DFT results

HISS predicts that a sheet of SrMgBiI (R-3m) (2 layers) has a theoretical lowest direct band-gap energy E_dir of 2.279 eV.

DFT-HSE06 predicts that a (1 1 0)-oriented surface of intermetallic W₂Cr (I4/mmm) (10.8 Å film) (remark: doubtful: it includes the strain energy of another functional's geometry) has an E_surf of 3.72 J/m2.

DFT-PBEsol gives a substitutional Mn impurity at the Hf site in rock salt hafnium nitride (6.25% Mn) (remark: doubtful) a density of states within about 0.4 eV of the Fermi energy of 0.306 states/eV per atom, a net μ_spin per cell of 4.199 μB and a maximum site-projected spin moment of 3.775 μB.

DFT-r2SCAN gives a substitutional In impurity at the Co site (site 2 of 2) in Co₃B₂O₆ (Pnnm) (1 in 12) (remark: not the ground state) a net μ_spin per cell of 32 μB and a maximum site-projected spin moment of 2.656 μB.

MACE-MPA-0+D3(BJ) (machine-learned potential) predicts that InGeTe (R3̄m) has a bulk modulus of 26 GPa.

mBEEF predicts that a (0 0 1)-oriented surface of intermetallic AgCu₃ (Imma) (14.7 Å film) has a work function of 4.52 eV.

DFT (LDA) predicts that a neutral missing Ge atom (site 1 of 3) in tin germanide (SnGe) (P2₁) (24-atom cell) has a theoretical energy gap between occupied and unoccupied states of 0.000 eV.

r2SCAN+D4 gives Bi₅SbTe₂S₇ (Cm) (remark: doubtful: it includes the strain energy of another functional's geometry) a ΔE_mix vs. Cm Bi₅SbTe₉ and Cm Bi₅SbS₉ of -7.417 meV atom⁻¹.